| compound | space group | system | theory | result |
|---|---|---|---|---|
| intermetallic TaMnGa2 | P4/mmm | neutral antisite Ga on the Ta sublattice, cell size N_atoms = 32 | PBEsol+DMFT | largest screened d-shell local moment in the paramagnetic phase 3.075 Bohr magnetons; max. instantaneous d moment 3.327 Bohr magnetons |
| SnTiSSe3 | - | ultrathin sheet | HSE12s | DOS near EF (about ±0.4 eV) 0.110 states/eV per atom |
| intermetallic Ta5Fe | P4/mmm | - | r2SCAN meta-GGA | V/N 16.9 Å³ per atom |
| HfTa2TiSi2 (hafnium tantalum titanium silicide) | Pmc21 | - | HSE03 | V/N 16.4 Å³ per atom |